{"compound": "lanthanum ruthenium platinum phosphide (La2RuPt3P4)", "space_group": "P-4m2", "method": "DFT-r2SCAN", "elastic modulus c11 [GPa]": 223, "elastic modulus c12 [GPa]": 112, "elastic modulus c13 [GPa]": 119, "elastic modulus c33 [GPa]": 246, "elastic modulus c44 [GPa]": 82.7, "elastic modulus c66 [GPa]": 44.2}
{"compound": "Zr4InC2As", "space_group": "P-6m2", "method": "DFT-r2SCAN", "real part ε_1 of the complex permittivity for 633 nm light": 4.9, "Im(ε) at 633 nm": 18}